First-principles data

DFT (PBE) run on MgO (Fm-3m), (001) surface, 6.4 Å film finished: ionization potential = 5.23 eV [observed: MgO (Fm-3m): ionisation energy = 9.1 eV (UPS)]
DFT (LDA) run on tetragonal ordered SrSe₀.₅S₀.₅ (110) surface (P4/mmm), film 12.4 angstroms in thickness finished: ionization potential = 4.37 eV
PBEsol+D3(BJ) run on MgZnO2 (P4/mmm), (110) surface, 12.7 Å film finished: ionization potential = 4.39 eV
PBE+D3(BJ) run on InGaSe2 (R3m), sheet, 1 layer (remark: doubtful) finished: ionization potential = 5.85 eV
DFT (r2SCAN) run on monoclinic lithium metaborate (010) surface, film 4.4 angstroms in thickness (remark: doubtful: the cell's symmetry or starting geometry may have kept it from a lower structure) finished: ionization potential = 7.78 eV
vdW-DF-cx run on In8I5Cl3, sheet (remark: doubtful) finished: ionization potential = 4.74 eV
DFT (PBE) run on orthorhombic hafnium oxide (HfO₂) (Pca2₁), (100) face, film 7.8 angstroms in thickness finished: ionization potential = 7.22 eV
DFT (r2SCAN) run on ordered Sc₀.₅In₀.₅N, film with its surfaces parallel to the (010) planes, parent-cubic {110} orientation, with a thickness of about 8 Å finished: ionization potential = 4.25 eV
DFT (PBEsol) run on BiSbTe₃, two-dimensional crystal finished: ionization potential = 5.14 eV
DFT (PBE) run on Mo₂WSeS₅, two-dimensional crystal (remark: doubtful) finished: ionization potential = 5.55 eV
DFT (PBEsol) run on CuNbO3 (R-3c), (11-20) surface, 5.1 Å film finished: ionization potential = 5.82 eV
DFT (r2SCAN) run on trigonal magnesium alanate (MgAl₂H₈) (P3̄m1), two-dimensional crystal, layer number N = 1 finished: ionization potential = 8.18 eV